We ran r²SCAN on a neutral P vacancy in B2NP (R3m) (28-atom cell, from the pure elements) and found that its formation energy is 2.67 eV.